compound, case, method, remark, result
conversion of Mo(C6H6)2(g) + 2 SiH4(g) into MoSi2(s) + C6H6(g) + 3 C2H2(g) + 4 H2(g), -, rev-vdW-DF2, "this method missed its lab check, putting depositions too far uphill", ΔEel for the reaction 3.87 eV; Gibbs free energy of reaction at 200 °C and 1 bar partial pressure of each gas 0.09 eV; Gibbs free energy of reaction at 300 °C and 1 bar partial pressure of each gas -0.62 eV; Gibbs free energy of reaction at 400 °C and 1 bar partial pressure of each gas -1.34 eV
the reaction Hf(CH3)2Cp2(g) + 1/2 Si2Cl6(g) + 11/2 H2(g) → HfSi(s) + 6 C2H4(g) + 3 HCl(g), -, rev-vdW-DF2, "this method missed its lab check, putting depositions too far uphill", ΔEel for the reaction 3.73 eV; Gibbs free energy of reaction at 200 °C and 1 bar partial pressure of each gas 2.09 eV; Gibbs free energy of reaction at 300 °C and 1 bar partial pressure of each gas 1.65 eV; Gibbs free energy of reaction at 400 °C and 1 bar partial pressure of each gas 1.23 eV
overall reaction TaI5(g) + 3 Al(CH3)3(g) = Al3Ta(s) + 2 C2H6(g) + 5 CH3I(g), -, r2SCAN+rVV10//rev-vdW-DF2, "this method missed its lab check, putting depositions too far uphill", ΔEel for the reaction 0.82 eV; Gibbs free energy of reaction at 200 °C and 1 bar partial pressure of each gas 0.05 eV; Gibbs free energy of reaction at 300 °C and 1 bar partial pressure of each gas -0.14 eV; Gibbs free energy of reaction at 400 °C and 1 bar partial pressure of each gas -0.32 eV
reaction WH2Cp2(g) + 4/3 (CH3)2NNH2(g) → W(s) + 2 cyclo[CH2CH2CH2CHCH](g) + 4/3 CH3NCH2(g) + 2/3 N2(g), -, RPBE//rev-vdW-DF2, "this method missed its lab check, putting depositions too far uphill", ΔEel for the reaction -2.48 eV; Gibbs free energy of reaction at 200 °C and 1 bar partial pressure of each gas -3.88 eV; Gibbs free energy of reaction at 300 °C and 1 bar partial pressure of each gas -4.16 eV; Gibbs free energy of reaction at 400 °C and 1 bar partial pressure of each gas -4.45 eV
reaction 19/2 HfSi(s) + HfCpCl3(g) → 19/4 HfSi2(s) + 5 HfC(s) + 3/4 HfCl4(g) + 5/2 H2(g), -, optB88-vdW//rev-vdW-DF2, "this method missed its lab check, putting depositions too far uphill", ΔEel for the reaction -2.90 eV; Gibbs free energy of reaction at 200 °C and 1 bar partial pressure of each gas -4.80 eV; Gibbs free energy of reaction at 300 °C and 1 bar partial pressure of each gas -5.04 eV; Gibbs free energy of reaction at 400 °C and 1 bar partial pressure of each gas -5.30 eV
reaction 13/5 Ti5Si3(s) + SiH3Cl(g) → 11/5 Ti5Si4(s) + 1/2 TiCl2(s) + 3/2 TiH2(s), -, rev-vdW-DF2, not checked against measurements, ΔEel for the reaction -3.24 eV; Gibbs free energy of reaction at 200 °C and 1 bar partial pressure of each gas -2.09 eV; Gibbs free energy of reaction at 300 °C and 1 bar partial pressure of each gas -1.87 eV; Gibbs free energy of reaction at 400 °C and 1 bar partial pressure of each gas -1.64 eV
reaction Ti(CH3CH(CH3)O)4(g) + 2 SiH4(g) → TiSi2(s) + 3 CH3C(CH3)O(g) + C2H2(g) + CO(g) + 8 H2(g), -, r2SCAN+rVV10//rev-vdW-DF2, "this method missed its lab check, putting depositions too far uphill", ΔEel for the reaction 10.56 eV; Gibbs free energy of reaction at 200 °C and 1 bar partial pressure of each gas 2.67 eV; Gibbs free energy of reaction at 300 °C and 1 bar partial pressure of each gas 1.31 eV; Gibbs free energy of reaction at 400 °C and 1 bar partial pressure of each gas -0.07 eV
reaction 1/2 [RhCl(CO)2]2(g) + 1/4 [AlH(CH3)2]2(g) → Rh(s) + 1/2 Al(CH3)Cl2(g) + 2 CO(g) + 1/2 CH4(g), -, rev-vdW-DF2, "this method missed its lab check, putting depositions too far uphill", ΔEel for the reaction 0.39 eV
reaction 1/2 [Cu(iPr-amd)]2(g) + 1/2 N2O(g) → Cu(s) + CH3CH(CH3)NC(CH3)NC(CH3)CH3(g) + 1/2 N2(g) + 1/2 H2O(g), "iPr-amd: N,N'-diisopropylacetamidinate", optB88-vdW//rev-vdW-DF2, "this method missed its lab check, putting depositions too far uphill", ΔEel for the reaction -0.82 eV; Gibbs free energy of reaction at 200 °C and 1 bar partial pressure of each gas -1.85 eV; Gibbs free energy of reaction at 300 °C and 1 bar partial pressure of each gas -2.05 eV; Gibbs free energy of reaction at 400 °C and 1 bar partial pressure of each gas -2.24 eV
reaction Ni(dmap)2(g) + 3/2 [Al(CH3)2Cl]2(g) → NiAl(s) + 1/2 Al(dmap)(CH3)2(g) + 3/2 Al(dmap)Cl2(g) + 5 CH3(g), dmap: 1-dimethylamino-2-propoxide, r2SCAN+rVV10//rev-vdW-DF2, "this method missed its lab check, putting depositions too far uphill", ΔEel for the reaction 4.71 eV; Gibbs free energy of reaction at 200 °C and 1 bar partial pressure of each gas 1.10 eV; Gibbs free energy of reaction at 300 °C and 1 bar partial pressure of each gas 0.45 eV; Gibbs free energy of reaction at 400 °C and 1 bar partial pressure of each gas -0.19 eV
reaction Ru(acac)3(g) + 27/10 SiH4(g) → Ru(s) + 27/10 SiH3OC(CH3)(CHC(CH3)(O))(g) + 3/10 CO2(g) + 6/5 CH4(g), acac: acetylacetonate, optB88-vdW//rev-vdW-DF2, "this method missed its lab check, putting depositions too far uphill", ΔEel for the reaction -2.36 eV; Gibbs free energy of reaction at 200 °C and 1 bar partial pressure of each gas -2.78 eV; Gibbs free energy of reaction at 300 °C and 1 bar partial pressure of each gas -2.91 eV; Gibbs free energy of reaction at 400 °C and 1 bar partial pressure of each gas -3.04 eV
reaction CoCp(CO)2(g) + 5 HCOOH(g) → Co(s) + 12 CO(g) + 15/2 H2(g), -, rev-vdW-DF2, "this method missed its lab check, putting depositions too far uphill", ΔEel for the reaction 13.43 eV; Gibbs free energy of reaction at 200 °C and 1 bar partial pressure of each gas 2.35 eV; Gibbs free energy of reaction at 300 °C and 1 bar partial pressure of each gas 0.47 eV; Gibbs free energy of reaction at 400 °C and 1 bar partial pressure of each gas -1.41 eV
balanced reaction PtF6(g) + 3 N2H4(g) ⟶ Pt(s) + 6 HF(g) + 3 NHNH(g), -, r2SCAN+rVV10//rev-vdW-DF2, "this method missed its lab check, putting depositions too far uphill", ΔEel for the reaction -4.19 eV; Gibbs free energy of reaction at 200 °C and 1 bar partial pressure of each gas -8.01 eV; Gibbs free energy of reaction at 300 °C and 1 bar partial pressure of each gas -8.71 eV; Gibbs free energy of reaction at 400 °C and 1 bar partial pressure of each gas -9.41 eV
reaction Ru(Me-amd)2(CO)2(g) + Al(CH3CH(CH2)CH3)3(g) → RuAl(s) + 3 CH3C(CH2)CH3(g) + 4/3 CH3CCH(g) + 4 HCN(g) + 2 CO(g) + 35/6 H2(g), "Me-amd: N,N'-dimethylacetamidinate", optB88-vdW//rev-vdW-DF2, "this method missed its lab check, putting depositions too far uphill", ΔEel for the reaction 12.26 eV; Gibbs free energy of reaction at 200 °C and 1 bar partial pressure of each gas 0.63 eV; Gibbs free energy of reaction at 300 °C and 1 bar partial pressure of each gas -1.39 eV; Gibbs free energy of reaction at 400 °C and 1 bar partial pressure of each gas -3.42 eV
reaction Cu(hfac)(cod)(g) + 3 Al(CH3CH(CH2)CH3)3(g) → CuAl2(s) + Al(CH3CH(CH2)CH3)2(hfac)(g) + cod(g) + 7/2 CH3CH(CH3)CH3(g) + 7/2 CH3C(CH2)CH3(g), "cod: 1,5-cyclooctadiene, hfac: hexafluoroacetylacetonate", r2SCAN+rVV10//rev-vdW-DF2, "this method missed its lab check, putting depositions too far uphill", ΔEel for the reaction -2.44 eV; Gibbs free energy of reaction at 200 °C and 1 bar partial pressure of each gas -6.16 eV; Gibbs free energy of reaction at 300 °C and 1 bar partial pressure of each gas -6.89 eV; Gibbs free energy of reaction at 400 °C and 1 bar partial pressure of each gas -7.61 eV
reaction Ir(CH2CHCHCH2)Cp(g) + 1/2 CH3CH2OH(g) → Ir(s) + CpH(g) + CH2CHCHCH2(g) + 1/2 CH3CHO(g), -, rev-vdW-DF2, "this method missed its lab check, putting depositions too far uphill", ΔEel for the reaction -0.19 eV; Gibbs free energy of reaction at 200 °C and 1 bar partial pressure of each gas -1.20 eV; Gibbs free energy of reaction at 300 °C and 1 bar partial pressure of each gas -1.39 eV; Gibbs free energy of reaction at 400 °C and 1 bar partial pressure of each gas -1.58 eV
the reaction Ti(N(CH3)2)3Cp(g) + NH3(g) → TiN(s) + CpH(g) + HN(CH3)2(g) + 2 CH3NCH2(g) + 3/2 H2(g), -, optB88-vdW//rev-vdW-DF2, "this method missed its lab check, putting depositions too far uphill", ΔEel for the reaction 1.81 eV; Gibbs free energy of reaction at 200 °C and 1 bar partial pressure of each gas -1.12 eV; Gibbs free energy of reaction at 300 °C and 1 bar partial pressure of each gas -1.63 eV; Gibbs free energy of reaction at 400 °C and 1 bar partial pressure of each gas -2.13 eV
reaction Cu(hfac)2(g) + 3 Al(C2H5)3(g) → CuAl(s) + 2 Al(C2H5)2(hfac)(g) + 5 C2H4(g) + 5/2 H2(g), hfac: hexafluoroacetylacetonate, r2SCAN+rVV10//rev-vdW-DF2, "this method missed its lab check, putting depositions too far uphill", ΔEel for the reaction -0.50 eV; Gibbs free energy of reaction at 200 °C and 1 bar partial pressure of each gas -4.32 eV; Gibbs free energy of reaction at 300 °C and 1 bar partial pressure of each gas -4.99 eV; Gibbs free energy of reaction at 400 °C and 1 bar partial pressure of each gas -5.64 eV
reaction 5/2 Zr(N(CH3)2)4(g) + 2 AlCl3(g) → ZrAl2(s) + 3/2 ZrCl4(g) + 10 CH3NCH2(g) + 5 H2(g), -, rev-vdW-DF2, "this method missed its lab check, putting depositions too far uphill", ΔEel for the reaction 12.51 eV; Gibbs free energy of reaction at 200 °C and 1 bar partial pressure of each gas 2.96 eV; Gibbs free energy of reaction at 300 °C and 1 bar partial pressure of each gas 1.30 eV; Gibbs free energy of reaction at 400 °C and 1 bar partial pressure of each gas -0.36 eV
reaction 5 AlH3(N(CH3)3)(g) + ZrI4(g) → ZrAl3(s) + 2 AlHI2(g) + 5 N(CH3)3(g) + 13/2 H2(g), -, r2SCAN+rVV10//rev-vdW-DF2, "this method missed its lab check, putting depositions too far uphill", ΔEel for the reaction 0.58 eV; Gibbs free energy of reaction at 200 °C and 1 bar partial pressure of each gas -4.17 eV; Gibbs free energy of reaction at 300 °C and 1 bar partial pressure of each gas -5.08 eV; Gibbs free energy of reaction at 400 °C and 1 bar partial pressure of each gas -6.00 eV
the reaction Co(acac)2(g) + 5 SiH2Cl2(g) → CoSi2(s) + 3 SiCl2(g) + 3 C2H2(g) + 4 CO(g) + 7 H2(g) + 4 HCl(g), acac: acetylacetonate, RPBE//rev-vdW-DF2, "this method missed its lab check, putting depositions too far uphill", ΔEel for the reaction 17.05 eV; Gibbs free energy of reaction at 200 °C and 1 bar partial pressure of each gas 5.23 eV; Gibbs free energy of reaction at 300 °C and 1 bar partial pressure of each gas 3.12 eV; Gibbs free energy of reaction at 400 °C and 1 bar partial pressure of each gas 1.01 eV
reaction ZrF4(g) + 4/3 Si3H8(g) → ZrSi2(s) + 2 SiF2(g) + 16/3 H2(g), -, optB88-vdW//rev-vdW-DF2, "this method missed its lab check, putting depositions too far uphill", ΔEel for the reaction 1.93 eV; Gibbs free energy of reaction at 200 °C and 1 bar partial pressure of each gas -0.92 eV; Gibbs free energy of reaction at 300 °C and 1 bar partial pressure of each gas -1.45 eV; Gibbs free energy of reaction at 400 °C and 1 bar partial pressure of each gas -1.98 eV
the reaction Mo(C6H6)2(g) + 3 N2H4(g) → Mo(s) + C6H6(g) + 6 HCN(g) + 6 H2(g), -, optB88-vdW//rev-vdW-DF2, "this method missed its lab check, putting depositions too far uphill", ΔEel for the reaction 5.08 eV; Gibbs free energy of reaction at 200 °C and 1 bar partial pressure of each gas -2.87 eV; Gibbs free energy of reaction at 300 °C and 1 bar partial pressure of each gas -4.18 eV; Gibbs free energy of reaction at 400 °C and 1 bar partial pressure of each gas -5.50 eV
reaction MoF5(g) + H2(g) + NH3(g) → MoN(s) + 5 HF(g), -, optB88-vdW//rev-vdW-DF2, "this method missed its lab check, putting depositions too far uphill", ΔEel for the reaction 0.66 eV; Gibbs free energy of reaction at 200 °C and 1 bar partial pressure of each gas -0.40 eV; Gibbs free energy of reaction at 300 °C and 1 bar partial pressure of each gas -0.62 eV; Gibbs free energy of reaction at 400 °C and 1 bar partial pressure of each gas -0.85 eV
reaction Ni(iPr-amd)2(g) + 1/3 Si3H8(g) → NiSi(s) + 2 CH3CH(CH3)NCHCH3(g) + 4/3 CH3CCH(g) + 2 HCN(g) + 11/3 H2(g), "iPr-amd: N,N'-diisopropylacetamidinate", RPBE//rev-vdW-DF2, "this method missed its lab check, putting depositions too far uphill", ΔEel for the reaction 3.96 eV; Gibbs free energy of reaction at 200 °C and 1 bar partial pressure of each gas -2.59 eV; Gibbs free energy of reaction at 300 °C and 1 bar partial pressure of each gas -3.74 eV; Gibbs free energy of reaction at 400 °C and 1 bar partial pressure of each gas -4.89 eV
reaction Ni(CH2CHCH2)Cp(g) + 3 SiH4(g) → NiSi2(s) + CpH(g) + SiH3CH2CHCH2(g) + 4 H2(g), -, rev-vdW-DF2, "this method missed its lab check, putting depositions too far uphill", ΔEel for the reaction -2.21 eV; Gibbs free energy of reaction at 200 °C and 1 bar partial pressure of each gas -3.31 eV; Gibbs free energy of reaction at 300 °C and 1 bar partial pressure of each gas -3.54 eV; Gibbs free energy of reaction at 400 °C and 1 bar partial pressure of each gas -3.77 eV
reaction 10/3 ZrAl3(s) + ZrF4(g) → 13/3 ZrAl2(s) + 4/3 AlF3(s), -, r2SCAN+rVV10//rev-vdW-DF2, "this method missed its lab check, putting depositions too far uphill", ΔEel for the reaction -3.92 eV; Gibbs free energy of reaction at 200 °C and 1 bar partial pressure of each gas -2.67 eV; Gibbs free energy of reaction at 300 °C and 1 bar partial pressure of each gas -2.43 eV; Gibbs free energy of reaction at 400 °C and 1 bar partial pressure of each gas -2.20 eV
reaction 2 ScSi(s) + Si2Cl6(g) → 2 ScCl3(s) + 4 Si(s), -, RPBE//rev-vdW-DF2, not checked against measurements, ΔEel for the reaction -3.87 eV; Gibbs free energy of reaction at 200 °C and 1 bar partial pressure of each gas -2.81 eV; Gibbs free energy of reaction at 300 °C and 1 bar partial pressure of each gas -2.60 eV; Gibbs free energy of reaction at 400 °C and 1 bar partial pressure of each gas -2.41 eV
reaction TaBr5(g) + 4/3 (CH3)2NNH2(g) → TaN(s) + CH3NCH2(g) + 2/3 HCN(g) + 5 HBr(g), -, rev-vdW-DF2, "this method missed its lab check, putting depositions too far uphill", ΔEel for the reaction 2.85 eV; Gibbs free energy of reaction at 200 °C and 1 bar partial pressure of each gas -0.71 eV; Gibbs free energy of reaction at 300 °C and 1 bar partial pressure of each gas -1.31 eV; Gibbs free energy of reaction at 400 °C and 1 bar partial pressure of each gas -1.90 eV
reaction Ti(CH3)2Cp2(g) + 10 SiH2Cl2(g) → TiSi(s) + CpH(g) + 2 SiHCl3(g) + 7 SiCl2(g) + 7 CH4(g), -, rev-vdW-DF2, "this method missed its lab check, putting depositions too far uphill", ΔEel for the reaction 2.47 eV; Gibbs free energy of reaction at 200 °C and 1 bar partial pressure of each gas -1.14 eV; Gibbs free energy of reaction at 300 °C and 1 bar partial pressure of each gas -2.01 eV; Gibbs free energy of reaction at 400 °C and 1 bar partial pressure of each gas -2.87 eV